Simulation summary

According to MACE-MPA-0 (machine-learned potential), neutral Oᵢ in PtBi₂ [No. 164] (27-atom cell, Bi-rich) (remark: doubtful: it relaxed to a cell whose proportions differ from the given one's by over 8%) has a formation energy of -0.92 eV. At the DFT-LDA level, IrCo₃Ni₂(11-20) surface [No. 156] (3.8 Å film) shows a theoretical band gap E_g of 0.00 eV.